DFT results

Al4BAs5 [R3m, rhombohedral] by GFN1-xTB (tight binding) → elastic constant C44 21.74 GPa, Poisson's ratio (Hill average) 0.346, Vickers hardness (empirical estimate) 4.119 GPa, longitudinal speed of sound in a polycrystal 5.316 km/s, transverse speed of sound in a polycrystal 2.579 km/s, elastic Debye temperature 318.0 K